DFT results

| Crystal | Case | Method | Remark | Maximum possible log10 k∞ at 200 °C, k∞ in s⁻¹ | Maximum possible log10 k∞ at 300 °C, k∞ in s⁻¹ | Maximum possible log10 k∞ at 400 °C, k∞ in s⁻¹ |
|---|---|---|---|---|---|---|
| gas-phase reaction PMe2(NEt2) → PMe2 + NEt2 | - | a collision-limit estimate on ωB97M-V//PBE0-D3(BJ) | not checked against measurements | -12.1 | -6.6 | -2.7 |
| gas-phase reaction AsH2I → AsH2 + I | - | a collision-limit estimate on ωB97M-V//PBE0-D3(BJ) | not checked against measurements | -4.8 | -1.3 | 1.3 |
| gas-phase reaction SiMe2(NH2)2 → SiMe(NH2)2 + Me | - | a collision-limit estimate on CCSD(T)//PBE0-D3(BJ) | not checked against measurements | -23.6 | -16.2 | -11.0 |
| the gas-phase reaction BMe(NMe2)2 → B(NMe2)2 + Me | - | a collision-limit estimate on PBE0-D3(BJ) | not checked against measurements | -26.1 | -18.3 | -12.8 |
| gas-phase reaction PdCl2(tmeda) → PdCl(tmeda) + Cl | tmeda: tetramethylethylenediamine | a collision-limit estimate on ωB97M-V//PBE0-D3(BJ) | not checked against measurements | -17.3 | -11.1 | -6.8 |
| gas-phase reaction Mo(O)Et4 → Mo(O)Et3 + Et | - | a collision-limit estimate on CCSD(T)//PBE0-D3(BJ) | not checked against measurements | 5.0 | 7.8 | 9.8 |
| gas-phase reaction Pt(CO)4 → Pt(CO)3 + CO | - | a collision-limit estimate on CCSD(T)//PBE0-D3(BJ) | not checked against measurements; at the collision or kT/h limit | 13.0 | 13.1 | 13.1 |
| gas-phase reaction AlEtCl2 → AlCl2 + Et | - | a collision-limit estimate on CCSD(T)//PBE0-D3(BJ) | not checked against measurements | -16.8 | -10.5 | -6.1 |
| the gas-phase reaction [In(NHtBu)3]2 → 2 In(NHtBu)3 | - | a collision-limit estimate on ωB97M-V//PBE0-D3(BJ) | not checked against measurements | -1.2 | 2.9 | 5.8 |
| the gas-phase reaction Ti(C5Me5)(OMe)3 → Ti(OMe)3 + C5Me5 | - | a collision-limit estimate on ωB97M-V//PBE0-D3(BJ) | not checked against measurements; unsure, as CCSD(T) disagrees | -7.2 | -1.9 | 1.8 |
| gas-phase reaction MoO2(NMe2)2 → MoO2(NMe2) + NMe2 | - | a collision-limit estimate on CCSD(T)//PBE0-D3(BJ) | not checked against measurements | -16.1 | -9.8 | -5.3 |
| the gas-phase reaction SeH(NiPr2) → SeH + NiPr2 | - | a collision-limit estimate on ωB97M(2)//PBE0-D3(BJ) | not checked against measurements | -3.5 | 0.3 | 2.9 |